Calculated properties

## Cu (#225), Zr_Cu-N_i pair, 108-site supercell, 4.11 Å apart, sharing 1 host neighbour, N beside 6 Cu
PBEsol on rescaled r2SCAN geometries results
remark: not checked against measurements; may not be converged with the k-mesh
binding energy of the complex (positive if association is favoured): 0.006 eV